{"formula": "CdBaCl4", "sg": "I41/a, tetragonal", "xc": "an estimate of Ce³⁺'s light (r2SCAN+U ΔSCF and a learned potential's force constants, scaled to measurement)", "estimated Ce³⁺ 5d→4f emission energy [eV]": 3.68}